Within rev-vdW-DF2//r²SCAN+rVV10, a full inhibitor layer of butylphosphonic acid (bound by BuPO3H2 → PC4H10O3* + H*) on AlN(0001) surface terminated by NH₂ on three quarters of the top Al and by NH₃ on the remaining quarter (4.0 molecules per nm² in a 1.00 nm² surface cell) (remark: r2SCAN+rVV10 missed its lab check on layers' densities and losses; the polar slab has an unscreened field; this layer may not form) is found to have a layer-averaged reaction energy per molecule of -1.53 eV and a ΔE for re-adding the most weakly bound molecule to the layer of -1.93 eV.
The band of the wag of NH2 bonded to Hf and Si (the higher in wavenumber of 2 such; one mode per cell) at the reacting site after the step N-H* + Hf(OMe)4 → N-Hf(OMe)3* + MeOH on β-Si3N4(0001) with 6.0 NH2 and 6.0 NH per nm² (1.5 nm² cell) was studied in r²SCAN+rVV10 (remark: such values missed their lab check in r2SCAN+rVV10; the product may have lower forms), where its harmonic frequency ω equals 893 cm-1 and its harmonic freq. (deuterated, H → D) equals 701 cm-1.
Within PBEsol + defect scattering theory, a substitutional Mg dopant in Mo [#229] is found to have a residual resistivity increase per at.% of defects, dilute limit of 3.92 μΩ cm per at.%.
Within RPBE ΔSCF on r²SCAN+rVV10 geometries, an O atom (bonded to 2 Al and 2 Ru of the surface; one of 2 alike) of reacted O2 (split into 2 × O (on Al and Ru)) on bare RuAl(110) (coverage 1.00 per nm²) (remark: not checked against measurements; other products may be lower) is found to have a work-function-corrected O 1s binding energy shift vs. O with 2 bonded H neighbours in H₂O vapour (Φ of the adsorbate-free surface added) of -5.57 eV.
Within r²SCAN, the bound vacancy–oxygen pair in W [#223] (lowest-energy W site, O coordinated by 4 W) is found to have a QTAIM atomic charge q(O) of -1.21 e and an O Bader volume of 9.5 Å³.
An O atom (bonded to 4 Hf at 2.17 to 2.27 Å; 2.0 Å into the amorphous HfO2 from the interface) in a stack of amorphous HfO2 on amorphous SiO2 was studied in r²SCAN ΔSCF on HSE06 geometries (remark: atoms' shifts narrowly missed their lab check; one small model of the interface), where its O 1s chemical shift from the average binding energy in the bulk-like region of the amorphous HfO₂ equals 0.64 eV.
A Ga atom (bonded to 4 O; 3.61 Å from the defect) at interstitial H (charge -1; as a hydroxyl; nearest metals Zn at 2.4 Å, Zn at 2.6 Å, In at 2.8 Å, Zn at 3.2 Å and In at 3.3 Å) in InGaZnO₄ in a low-density amorphous state at 5.53 g/cm³ was studied in r²SCAN (remark: such values missed their lab check; a learned potential made the glass; metals trap two of the electrons, and in HSE06 such forms are almost never as stable as charge +1), where its gallium-71 quadrupolar coupling C_Q equals -24.1 MHz and its ηQ equals 0.37.
the elementary step CH₃C(CH₂)CC(CH₂)CH₃* + O* → CH₃C(CH)CC(CH₂)CH₃* + OH* on Ru(101̄1) was studied in rev-vdW-DF2 (remark: not checked against measurements), where its ΔrE for separately adsorbed species equals 0.09 eV.
Within transition-state theory on ωB97M-V//r²SCAN+rVV10, the reaction O-[C3H9Si]* + Ru(EtCp)2 → O-Ru(EtCp)* + [C3H9Si]EtCp (Ru(EtCp)2 = bis(ethylcyclopentadienyl)ruthenium) at a full inhibitor layer of (diethylamino)trimethylsilane (bound by SiMe3(NEt2) + H* → SiC3H9* + C4H11N; 0.7 per nm²) on methylated amorphous SiO₂ as a model for SiOCH, with 2.8 Si–CH₃ nm⁻² and 1.4 OH nm⁻² (lateral cell area 1.45 nm², under 10 Pa of gas) (remark: not checked against measurements; from a constrained structure, not a true saddle; one patch of a glass that a learned potential made; the final products' energy is unknown; the slab may have a lower form; with estimated vibrations) is found to have a log10 of the net rate per site in s⁻¹ at 150 °C, ignoring competing reactions of -44.8, a log10 of the net rate per site in s⁻¹ at 250 °C, ignoring competing reactions of -36.4 and a log10 of the net rate per site in s⁻¹ at 350 °C, ignoring competing reactions of -30.8.
Within HSE06-D3(BJ)//r²SCAN+rVV10, pyridine adsorbed on Cu2O(100) with 5.6 bridging OH per nm² (a model of copper's native oxide) (1.43 nm² cell) (remark: not checked against measurements) is found to have an adsorption energy for molecular (undissociated) adsorption, negative if favourable of -0.79 eV.
One impact of a neutral 25 eV Ar atom on initially clean buckled-dimer Si(100)-p(2×2) with 13.5 F atoms added per nm² (incident along the normal, aimed at a point 0.1 Å from the highest Si atom, on a line that passes 1.30 Å from F 0.8 Å above the top and 1.50 Å from F 0.6 Å above the top, slab at 0 K) was studied in r²SCAN molecular dynamics (remark: one trajectory, not a mean), where its residual kinetic energy of the retained atoms when the run ends at 569 fs equals 4.44 eV, its potential energy change at the end of the simulation (569 fs) equals 6.68 eV and its dissipated energy E_diss from damping that mimics the surrounding solid (end of run, 569 fs) equals 9.04 eV.
Within ωB97M-V/C-PCM//B3LYP-D4, the aqueous oxidation of the Ga-Sb bond of GaCl2(H2O)-SbH2 (a cluster model of GaSb) by H2O2 (3 further explicit waters, etchant at 1 mol/L, multistep oxidation) (remark: this method missed its lab check; probably too high, as this functional overestimates saddles with a long O-O bond; includes the metal's uptake of water; the metal may hold too few waters) is found to have a Gibbs energy of the first transition state relative to the separated reactants (Sb-O forms, O-O breaks and 4 H transfers, 25 °C) of 107.5 kJ/mol.